Calculated properties

compound & space group & system & functional & result \\
\hline
hexagonal AlNbTiC & P-6m2 & Sn substituting for Al (next to 6 Al and 6 Nb), 1 in 8 & DFT-r2SCAN & lattice parameter a 3.074 angstrom; lattice parameter c 13.96 angstrom; mean dopant-site bond length (CN = 12) 2.994 angstrom; relative change in mean atomic volume 0.904 % \\
monoclinic Zn$_3$CdO$_4$ & Pm & Ag substituting for Zn (site 2 of 3), under -1.5% of biaxial strain in the (001) plane (on the ordered crystal's own axes), 1 in 12 & DFT-PBE & lattice parameter a 5.370 angstrom; b-axis length 3.305 angstrom; lattice parameter c 5.979 angstrom; mean dopant-site bond length (CN = 4) 2.205 angstrom; relative change in mean atomic volume 0.427 % \\
Pt4TeS3Se4 & P3m1 & As substituting for Se (site 2 of 2), 1 in 12 & DFT-PBEsol & lattice parameter a 7.440 angstrom; lattice parameter c 4.929 angstrom; mean dopant-site bond length (CN = 3) 2.525 angstrom; relative change in mean atomic volume -0.787 % \\
monoclinic Al$_3$GaP$_2$As$_2$ & Pm & Si substituting for Ga, 1 in 4 & DFT-r2SCAN & lattice parameter a 6.803 angstrom; b-axis length 3.928 angstrom; lattice parameter c 6.804 angstrom; mean dopant-site bond length (CN = 4) 2.342 angstrom; relative change in mean atomic volume -0.583 % \\